Computed values

Q: What does PET-OMAD-S (machine-learned potential) give for Ta₅Nb₄ [Fmmm]?
A: The formation enthalpy is 0.00 eV per atom.

Q: What does LDA give for a two-dimensional (2D) nanosheet of SnSeTe?
A: The work function is 5.44 eV.

Task: estimate the SevenNet-0 (machine-learned potential) result for U2Ni3Al [P63/mmc].
Answer: formation enthalpy -0.33 eV per atom

Q: What does r²SCAN+rVV10 give for W4Cr3ReSn4 [Amm2]?
A: The density of states within about 0.4 eV of the Fermi energy is 0.457 states/eV per atom.

Task: estimate the rVV10 result for C4H5NO4Se [P-1].
Answer: G_Hill 4.72 GPa, Young's modulus (Voigt–Reuss–Hill average) 12.63 GPa and isotropic Poisson ratio (VRH) 0.338

Task: estimate the WC result for Cu₅Pb [C2/m].
Answer: calculated bandgap energy 0.00 eV

Q: What does PBEsol give for Ti₃Co₃Ge₂Si [P-62m] (under uniaxial strain of -1% in the [11-20] direction)?
A: The density of states within about 0.2 eV of the Fermi energy is 0.813 states/eV per atom, the maximum local spin moment is 0.002 μ_B, the E_strained − E_unstrained is 0.915 meV/atom and the uniaxial tensile stress (negative in compression) is -2.266 GPa.

Q: What does optPBE-vdW give for Pd₇Ge [Fm-3m] ((001) in-plane biaxial strain of +2.4%)?
A: The volume per atom is 15.6 A^3/atom.